Simulation summary

## orthorhombic K2Cs2H3Br [Pmmm]
GGA-PBEsol results
remark: doubtful: the cell and its end members may not have kept one structure
excess enthalpy over a mechanical mixture of Pmmm Cs4H3Br and Pmmm K4H3Br: 34.12 meV atom⁻¹